Computed values

* orthorhombic LaNi4Si (Cmmm, #65), O_i defect: r2SCAN meta-GGA binding energy of one added O atom 2.39 eV, volume that one added O atom takes up 6.7 Å³, change of the cell's net moment with one O atom added 0.00 μB
* orthorhombic ReNi2 (Immm, #71): r2SCAN meta-GGA bulk modulus 298 GPa
* Nb2B3 (Cmcm), (010) surface: the study of adsorption in HSE06+D4 (starting from r²SCAN's structures) adsorption energy of H by HSE06+D4 -1.05 eV
* cubic Sr4Hf3TiO12 (Im-3m, #229): r²SCAN+rVV10 formation energy -3.62 eV/atom
* monoclinic Ba(IO3)2·H2O (C2/c, #15): r²SCAN+rVV10 density 4.82 g/cm³, energy above competing phases -6 meV/atom, cohesive energy 3.65 eV/atom; vs lab value: density 4.657 g/cm³
* SrMo3Te3 (P63/m): r²SCAN+rVV10 volume 24.7 Å³/atom
* Ni7PtSi8 (P-1), dilute Se solute: r2SCAN meta-GGA heat of solution of Se 1.04 eV, heat of solution of Se at saturation 1.82 eV, change of volume by one atom of Se 5.8 Å³
* orthorhombic Mg2HgS3 (1 0 0) surface (Fdd2, #43): DFT-LDA surface energy 0.59 J/m2
* rhombohedral Sr7CdAl12O24Se2 (R3m, #160): HSE06 hybrid DFT theoretical band gap 3.89 eV
* monoclinic Li2Al2Se3S (1 1 -1) surface (C2, #5): r2SCAN meta-GGA surface energy 0.57 J/m2
* orthorhombic YSi2 (1 1 1) surface (Cmcm, #63): r2SCAN meta-GGA surface energy 0.62 J/m2
* tetragonal Bi2NiO6 (P42/mnm, #136): r2SCAN meta-GGA bulk modulus 158 GPa
* ilmenite-type LiNbO3 (R-3, #148), P_i defect: r2SCAN meta-GGA binding energy of one added P atom -4.04 eV, volume that one added P atom takes up 28.3 Å³, change of the cell's net moment with one P atom added 1 μB
* cubic La2O3 (Ia-3): HSE06 hybrid DFT formation energy -3.53 eV/atom; vs lab value: La2O3 (A-type, P-3m1): formation enthalpy -1793.7 kJ/mol (298 K)
* monoclinic Al15Si8SbSe8 (C2, #5): r²SCANh net magnetic moment 0.00 μB/atom
* monoclinic Sr2DyMoO6 (P21/c, #14): HSE06 hybrid DFT (remark: 4f moments left out; the magnetic order is undecided) largest atomic moment 0.51 μB, magnetisation 0.08 T, lead of parallel spins over the best other order 0.0 meV per magnetic atom
* Cu6SnGe (Pmm2), (010) surface: r2SCAN meta-GGA surface energy 1.13 J/m2
* orthorhombic Sr2Pd (0 1 0) surface (Pnma, #62): r2SCAN meta-GGA work function 2.48 eV
* monoclinic Bi7Cu16MnO32 (C2, #5): r²SCAN+U shear modulus 48 GPa, Young's modulus 128 GPa
* orthorhombic Sm2Pd5Cu5 (0 0 1) surface (Pmmm, #47), alternative termination: r2SCAN meta-GGA surface energy 1.61 J/m2
* orthorhombic La4AsTe3 (Cmmm, #65): r²SCAN+rVV10 net magnetic moment 0.00 μB/atom
* tetragonal KNa3Li12Si4O16 (1 0 0) surface (I4/m, #87): r2SCAN meta-GGA surface energy 0.92 J/m2
* trigonal Nd2TeS2 (P-3m1, #164): r²SCAN+rVV10 density 5.55 g/cm³, energy above competing phases 2 meV/atom
* Nb6RhAu (Pm-3), (221) surface: r2SCAN meta-GGA surface energy 2.54 J/m2